formula  symmetry  case  method  result
HfPtS8V2  C2/m  on the lattice of HfSn2PtS8  DFT-LDA  density of states within about 0.4 eV of the Fermi level 0.605 states/eV per atom; spin polarisation near the Fermi level 65.47 %; largest spin moment on one atom 1.178 μB
TaNb3C4  I4/mmm  -  SCAN  density of states within about 0.4 eV of the Fermi level 0.342 states/eV per atom